lithium calcium orthosilicate (1 0 0) (I4̄2m), thickness t = 5.0 Å by r2SCAN meta-GGA => electron affinity 2.82 eV